DFT results

We ran r2SCAN+rVV10 on a free-standing (110) film of 4 cation layers cut from α-PbO2-type (Pbcn) SnO2 (indexed on a 4.7 × 5.7 × 5.2 Å cell, with 2 HF taken up on each face per 39 Å² cell) (remark: not checked against measurements; rough) and found that its triplet energy relative to the singlet is 3.8 eV.